DFT results

Calculations on a Zn atom (bonded to 5 O at 1.94 to 2.30 Å) in a-InGaZnO (In:Ga:Zn = 2:1:3) (defect-free, quenched sample 4) with LAK on r²SCAN geometries (remark: such values missed their lab check; a learned potential made the glass) yield a ⁶⁷Zn quadrupole coupling constant (C_Q) of -19.7 MHz.
With LAK on r²SCAN geometries, we obtain for a Zn atom (bonded to 5 O; to 4 O without the defect; 3.31 Å from the defect) at interstitial H (charge -1; as a hydroxyl; nearest metals Zn at 2.5 Å, Zn at 2.6 Å, Zn at 2.6 Å, Zn at 2.7 Å and In at 2.7 Å) in amorphous In-Zn mixed oxide with a molar In-to-Zn ratio of 1:5 (remark: such values missed their lab check; a learned potential made the glass; it may ionize in a larger cell; metals trap two of the electrons, and in HSE06 such forms are almost never as stable as charge +1; includes a lasting rearrangement of the glass) a ⁶⁷Zn quadrupole coupling constant (C_Q) of -18.5 MHz.
Calculations on a Zn atom (bonded to 4 O; 3.14 Å from the defect) at an O vacancy (charge 0; the missing O was bonded to 4 Zn; nearest metals Zn at 1.6 Å, Zn at 1.7 Å, Zn at 1.7 Å, Zn at 2.0 Å and Zn at 3.1 Å) in amorphous Ga-Zn mixed oxide with a molar Ga-to-Zn ratio of 1:5 with LAK on r²SCAN geometries (remark: such values missed their lab check; a learned potential made the glass) yield a ⁶⁷Zn quadrupole coupling constant (C_Q) of 23.3 MHz.
Calculations on a Zn atom (bonded to 4 O; 2.37 Å from the defect) at interstitial H (charge +1; as a hydroxyl; nearest metals Zn at 2.4 Å, Zn at 2.4 Å, Zn at 2.5 Å, Zn at 2.6 Å and In at 2.6 Å) in amorphous In-Zn mixed oxide with a molar In-to-Zn ratio of 1:2 with LAK on r²SCAN geometries (remark: such values missed their lab check; a learned potential made the glass) yield a ⁶⁷Zn quadrupole coupling constant (C_Q) of 14.4 MHz.